First-principles data

1. Ca₂FeN₂ [C2/m, monoclinic]: DFT-r2SCAN volume 16 Å³ per atom
2. inverse spinel magnesium ferrite [P4₁22, tetragonal]: r2SCAN+U net moment 0.0 μB per atom [lab value: MgFe2O4 (spinel, Fd-3m): saturation moment per atom = 0.157 μB (extrapolated to 0 K)]
3. K₃Ta(O₂)₄ (potassium tetraperoxotantalate) [I4̄2m, tetragonal]: DFT-HSE06 calculated band gap 5.5 eV
4. La₁₁Ni₄Ag₉ [Cmmm, orthorhombic]: r2SCAN+rVV10 bulk modulus 57 GPa
5. MgCd₂ZnTe₄ [I4̄, tetragonal]: DFT-HSE06 energy of formation -0.7 eV per atom
6. Hg₃BeTe₄ [I4̄2m, tetragonal]: r2SCAN with spin-orbit coupling inversion energy by r2SCAN (negative if inverted) 0.29 eV
7. LaCo₂GeC(112) [Cmcm, orthorhombic]: DFT-r2SCAN work function 3.5 eV
8. Cd₇BeIn₁₆Br₃₂ [C2/m, monoclinic]: HSEsol calculated band gap 2.5 eV